First-principles data

Q: What does ωB97M-V//ωB97X-D3(BJ) give for the gas-phase dissociation MoCp2Br⁺ → MoCpBr + Cp⁺ (remark: not checked against measurements; a ground state's spin is unsure)?
A: The D(0 K) is 5.69 eV.

Q: What does ωB97M-V//ωB97X-D3(BJ) give for the gas-phase dissociation Hf(tBu)Cl3⁻ → HfCl3⁻ + tBu (remark: not checked against measurements)?
A: The D(0 K) is 2.42 eV.

Task: estimate the ωB97M-V//ωB97X-D3(BJ) result for the gas-phase fragmentation pathway [MgH]⁻ → [H]⁻ + Mg (remark: not checked against measurements).
Answer: D(0 K) 1.23 eV

Q: What does ωB97M-V//ωB97X-D3(BJ) give for the reaction WO2I2⁺(g) → WO2I⁺(g) + I(g) (remark: not checked against measurements)?
A: The D(0 K) is 2.15 eV.

Q: What does ωB97M-V//ωB97X-D3(BJ) give for the gas-phase dissociation HCOOMe⁻ (in loosely held pieces) → OCH3⁻ + HCO (parent molecule: methyl formate) (remark: not checked against measurements; the ion is at best metastable)?
A: The D(0 K) is 2.53 eV.

Task: estimate the ωB97M-V//ωB97X-D3(BJ) result for the gas-phase dissociation GeMe3(Me-amd)⁺ → GeMe2(Me-amd)⁺ + CH3 (Me-amd: N,N'-dimethylacetamidinato) (remark: not checked against measurements).
Answer: D(0 K) 0.50 eV

Q: What does ωB97M-V//ωB97X-D3(BJ) give for formation of the H⁺ fragment ion from gaseous CH3CHFCH3⁺ by neutral loss of CH3CFCH3 (parent molecule: 2-fluoropropane) (remark: not checked against measurements)?
A: The D(0 K) is 6.80 eV.

Q: What does ωB97M-V//ωB97X-D3(BJ) give for the gas-phase dissociation SiH3(hfac)⁻ → SiH3⁻ + hfac (hfac: hexafluoroacetylacetonato) (remark: not checked against measurements)?
A: The D(0 K) is 4.77 eV.

Task: estimate the ωB97M-V//ωB97X-D3(BJ) result for the gas-phase dissociation GeMe2(OMe)⁺ → GeMe2 + OCH3⁺ (rearranged) (remark: not checked against measurements; a structure keeps a stray imaginary mode).
Answer: D(0 K) 3.44 eV

Task: estimate the ωB97M-V//ωB97X-D3(BJ) result for the breakup of the free negative ion Ru(PH3)⁻ into PH3 and a singly charged ruthenium anion (remark: not checked against measurements; a ground state's spin is unsure; spin-contaminated; an atom's spin-orbit lowering may be too small).
Answer: D(0 K) 0.70 eV

Q: What does ωB97M-V//ωB97X-D3(BJ) give for the gas-phase dissociation SiH(NiPr2)⁺ → SiH⁺ + NiPr2 (remark: not checked against measurements)?
A: The D(0 K) is 4.04 eV.

Task: estimate the ωB97M-V//ωB97X-D3(BJ) result for the gas-phase dissociation B(vinyl)⁺ → B⁺ + C2H3 (remark: not checked against measurements).
Answer: D(0 K) 4.06 eV